Simulation summary

defect chalcopyrite zinc selenogallate | DD-RSH-CAM with spin-orbit coupling | calculated bandgap: 2.84 eV; vs experiment: band gap = 2.2 eV (defect chalcopyrite, 298 K, approximate)
AlBiCdTe in R3m | HSE06 (remark: without spin-orbit coupling) | calculated bandgap: 0.58 eV
BiMg3Sb in P2_1/m | HSE06 (remark: without spin-orbit coupling) | calculated bandgap: 0.38 eV
ScInSe2 in R-3m | HSE06 | calculated bandgap: 0.48 eV
Ca2La3N4 in C2/m | LDA | calculated bandgap: 0.00 eV
Ca4Mg3In in R-3m | r2SCAN | calculated bandgap: 0.00 eV
SrZnOSe in P63mc | HSE06 | calculated bandgap: 3.19 eV
2H-copper aluminum dioxide in P6_3/mmc | DD-RSH-CAM with spin-orbit coupling | calculated bandgap: 4.33 eV
Ni3Se8Ta2 in Pbam | HSE06 | calculated bandgap: 0.85 eV
Cu2RbTaTe4 in Ama2 | HSE06 | calculated bandgap: 1.78 eV
LuInO3 in R-3 | DD-RSH-CAM with spin-orbit coupling | calculated bandgap: 5.63 eV
Cl3RhTe6 in R-3c | HSE06+D3 | calculated bandgap: 1.65 eV
Ga2O5Si in P-1 | DD-RSH-CAM with spin-orbit coupling | calculated bandgap: 7.45 eV
MgBr2 (magnesium dibromide) in P-3m1 | r2SCAN+U | calculated bandgap: 5.27 eV; vs experiment: band gap = 8.2 eV
Mg2Ni3O8 in R-3m | r2SCAN+U | calculated bandgap: 1.92 eV
AsBi3Se2 in C2/c | PBEsol | calculated bandgap: 0.00 eV
Cs2PSe5 in P-1 | HSE06 | calculated bandgap: 2.33 eV
LiO4ScV in Imma | HSE06 | calculated bandgap: 2.61 eV
GeS4Zn2 in I-4 | DD-r2SCANH with spin-orbit coupling | calculated bandgap: 3.50 eV
AlInNa2Te4 in I-4 | DD-r2SCANH with spin-orbit coupling | calculated bandgap: 2.92 eV
InS3Sc in Fddd | HSE06 | calculated bandgap: 2.15 eV
LaCu3Si2 in C2/m | r2SCAN | calculated bandgap: 0.00 eV
C6ON4 in P21/c | HSE06+D3 | calculated bandgap: 6.06 eV
CaGd2O4 in Fd-3m | HSE06 | calculated bandgap: 5.36 eV